Computed values

- ZnGe₄(AsO₄)₆ (R-3): r2SCAN+rVV10 theoretical density 4.65 g/cc, energy above the lowest-energy combination of other phases 45 meV atom⁻¹, cohesive energy per atom 4.49 eV atom⁻¹
- GaSiHSe (Pnma): r²SCAN theoretical density 3.72 g/cc, cohesive energy per atom 3.40 eV atom⁻¹
- MnNb3O6 (C2/m): r²SCAN theoretical density 6.05 g/cc, energy above the lowest-energy combination of other phases 28 meV atom⁻¹, cohesive energy per atom 6.48 eV atom⁻¹
- beta-MoB₂: r²SCAN theoretical density 7.13 g/cc, energy above the lowest-energy combination of other phases -50 meV atom⁻¹, cohesive energy per atom 6.43 eV atom⁻¹, N(EF) 0.31 per eV per atom [measured: density 7.12 g/cm³ (rhomb); MoB2 (phase not stated): cohesive energy 446.1 kcal/mol (derived from the formation enthalpy)]
- CuAl₇Ta₁₆O₄₈ (Cmmm): r²SCAN theoretical density 8.35 g/cc, energy above the lowest-energy combination of other phases 62 meV atom⁻¹, cohesive energy per atom 7.08 eV atom⁻¹
- CuMgSiPN₄ (I-4): r²SCAN theoretical density 4.19 g/cc, energy above the lowest-energy combination of other phases 42 meV atom⁻¹, cohesive energy per atom 4.96 eV atom⁻¹
- Mn₃Pt₇Au₂ (C222₁): r²SCAN theoretical density 17.31 g/cc, energy above the lowest-energy combination of other phases 44 meV atom⁻¹, cohesive energy per atom 5.12 eV atom⁻¹, N(EF) 0.59 per eV per atom
- TiVGaC (P6₃mc): r²SCAN theoretical density 5.96 g/cc, energy above the lowest-energy combination of other phases -1 meV atom⁻¹, cohesive energy per atom 5.67 eV atom⁻¹, N(EF) 0.37 per eV per atom
- Cu₇Al₂O₁₀ (P-1): r2SCAN+U+rVV10 theoretical density 5.71 g/cc, energy above the lowest-energy combination of other phases 31 meV atom⁻¹
- TaAs (P6₃/mmc): r²SCAN theoretical density 12.11 g/cc, cohesive energy per atom 5.61 eV atom⁻¹, N(EF) 0.165 per eV per atom
- RbSn30MoSe32 (P1): r2SCAN+rVV10 theoretical density 5.98 g/cc, energy above the lowest-energy combination of other phases 34 meV atom⁻¹, cohesive energy per atom 3.56 eV atom⁻¹
- Mo₃ReC₂ (P-6m2): r²SCAN theoretical density 11.45 g/cc, energy above the lowest-energy combination of other phases 141 meV atom⁻¹, cohesive energy per atom 6.59 eV atom⁻¹, N(EF) 0.55 per eV per atom
- MnCo₆Ir₂ (P-31m): r²SCAN theoretical density 12.08 g/cc, energy above the lowest-energy combination of other phases 118 meV atom⁻¹, cohesive energy per atom 5.08 eV atom⁻¹, N(EF) 0.84 per eV per atom
- Li₇BiGa₄O₁₂ (Pmn2₁): r2SCAN+rVV10 theoretical density 4.65 g/cc, energy above the lowest-energy combination of other phases 26 meV atom⁻¹, cohesive energy per atom 4.56 eV atom⁻¹
- Na25ZrNb7O32 (P1): r²SCAN theoretical density 3.83 g/cc, energy above the lowest-energy combination of other phases 16 meV atom⁻¹, cohesive energy per atom 5.00 eV atom⁻¹
- LaGeSe₃ (P2₁/c): r2SCAN+D4 theoretical density 5.91 g/cc, energy above the lowest-energy combination of other phases 67 meV atom⁻¹
- MgAs₂O₅ (P-1): r²SCAN theoretical density 3.62 g/cc, energy above the lowest-energy combination of other phases 40 meV atom⁻¹, cohesive energy per atom 4.47 eV atom⁻¹
- Ag3TaO4 (C2/c): r²SCAN theoretical density 7.92 g/cc, energy above the lowest-energy combination of other phases 22 meV atom⁻¹, cohesive energy per atom 4.92 eV atom⁻¹
- CsSi (P4₂/nmc): r2SCAN+rVV10 theoretical density 3.52 g/cc, energy above the lowest-energy combination of other phases 12 meV atom⁻¹, cohesive energy per atom 2.98 eV atom⁻¹
- Hf₂Nb₂C₃As (P6₃/mmc): r²SCAN theoretical density 10.16 g/cc, energy above the lowest-energy combination of other phases 26 meV atom⁻¹, cohesive energy per atom 7.33 eV atom⁻¹, N(EF) 0.53 per eV per atom
- TiRh3Al2 (Cmme): r2SCAN-L theoretical density 8.16 g/cc
- Ba₂CuGa (P6₃/mmc): rev-vdW-DF2 theoretical density 4.60 g/cc, energy above the lowest-energy combination of other phases 21 meV atom⁻¹, N(EF) 0.71 per eV per atom
- Ga₁₂SbAs₄P₇ (Cm): r2SCAN+rVV10 theoretical density 4.75 g/cc, energy above the lowest-energy combination of other phases 33 meV atom⁻¹, cohesive energy per atom 3.61 eV atom⁻¹
- MnPdGe (P-62m): r²SCAN theoretical density 8.64 g/cc, energy above the lowest-energy combination of other phases 10 meV atom⁻¹, cohesive energy per atom 4.13 eV atom⁻¹, N(EF) 0.39 per eV per atom
- Nb₄C₃ (C2/c): r2SCAN+rVV10 theoretical density 7.69 g/cc, energy above the lowest-energy combination of other phases -2 meV atom⁻¹, cohesive energy per atom 7.87 eV atom⁻¹, N(EF) 0.38 per eV per atom
- Sn₂AsTe (R3m): r2SCAN+rVV10 theoretical density 6.03 g/cc, cohesive energy per atom 3.27 eV atom⁻¹, N(EF) 0.068 per eV per atom
- Sc₂Ga₅RhO₁₂ (P-1): r²SCAN theoretical density 5.41 g/cc, energy above the lowest-energy combination of other phases 11 meV atom⁻¹, cohesive energy per atom 5.46 eV atom⁻¹
- Mo₂Al₃B₂ (Cmmm): r²SCAN theoretical density 5.78 g/cc, cohesive energy per atom 5.23 eV atom⁻¹, N(EF) 0.359 per eV per atom
- NaAl₃ (P6₃/mmc): r²SCAN theoretical density 2.14 g/cc, energy above the lowest-energy combination of other phases 48 meV atom⁻¹, cohesive energy per atom 2.92 eV atom⁻¹, N(EF) 0.41 per eV per atom
- BaLa₂O₄ (R-3m): r2SCAN+rVV10 theoretical density 6.45 g/cc, energy above the lowest-energy combination of other phases 15 meV atom⁻¹, cohesive energy per atom 6.63 eV atom⁻¹
- W₉As (P4/nmm): r²SCAN theoretical density 17.53 g/cc, energy above the lowest-energy combination of other phases 49 meV atom⁻¹, cohesive energy per atom 7.43 eV atom⁻¹, N(EF) 0.46 per eV per atom
- BeSe (Pmmn): r²SCAN theoretical density 4.15 g/cc, energy above the lowest-energy combination of other phases 41 meV atom⁻¹, cohesive energy per atom 4.06 eV atom⁻¹ [measured: BeSe (F-43m): cohesive energy 725 kJ/mol (heats of formation); BeSe (sphalerite, F-43m): density 4.315 g/cm³]